## TiO2 (titanium dioxide), (100)-oriented slab, roughly 9 Å in thickness, outermost O sites occupied by S
r2SCAN+rVV10 results
CBM depth below vacuum: 6.20 eV

## β-gallium(II) sulfide (#194), atomically thin sheet, 3-layer-thick film
r2SCAN+rVV10 results
CBM depth below vacuum: 3.95 eV

## GeSi3C3Sn (R3m), (11-20) surface, 8.4 Å film
GGA-PBEsol results
CBM depth below vacuum: 4.48 eV

## beta-Ge3N4 (P63/m), (0001) surface, 4.7 Å film
GGA-PBE results
CBM depth below vacuum: 5.77 eV